First-principles data

Formula  Symmetry  System  Theory  Remark  Result
palladium nickel phosphide (PdNiP)  P-62m  -  PBEsol  without LO-TO splitting  highest-frequency Γ mode without LO–TO splitting 346 cm-1
RbTlCuAuI4  C2  +0.5% strain applied along the [100] axis  r²SCAN  -  theoretical Eg^dir 2.671 eV
chromium tin oxide (CrSnO2)  P63/mmc  biaxial ε∥ = +0.75%, (11-20) plane  LDA  -  maximum site-projected spin moment 3.042 Bohr magnetons
CuIn2AsTe2  I-4m2  -  BEEF-vdW  -  lowest zone-center optical phonon frequency (negative if imaginary) 42.23 cm-1